According to PBEsol, ScAu5 (space group #123) has an average volume per atom of 17.6 A^3/atom.
According to PET-MAD-S 1.6 (machine-learned potential), Ru3PtGeSi3 (space group #99) has an average volume per atom of 13.2 A^3/atom.
According to r2SCAN, HgZn3SeTe3 (space group #160) (P = 1 GPa) has an average volume per atom of 28.1 A^3/atom.
According to LDA, Cu2HgGeSe2Te2 (space group #42) (under biaxial strain of +0.8% in the (010) plane) has an average volume per atom of 25.1 A^3/atom.
At the HSE06+D3 level, YOBr (space group #166) shows an average volume per atom of 21.1 A^3/atom.
At the PBEsol level, MgTiRuIr (space group F-43m) (-1% biaxial strain in the (111) plane) shows an average volume per atom of 14.2 A^3/atom.
According to r2SCAN, stannite Cu2HgSnS4 (ε_[100] = -2.4%, uniaxial) has an average volume per atom of 21.2 A^3/atom.
According to HSE06, Hg5S4Te (space group #119) has an average volume per atom of 27.7 A^3/atom.
At the r2SCAN level, Mg3Au4Al (space group #123) shows an average volume per atom of 17.1 A^3/atom.
According to GFN1-xTB (tight binding), CGe6Si (space group #156) has an average volume per atom of 21.1 A^3/atom.
At the PBEsol level, RuPt2 (space group #164) shows an average volume per atom of 14.4 A^3/atom.
At the HSE06 level, AgCuCdSiTe4 (space group #82) shows an average volume per atom of 29.9 A^3/atom.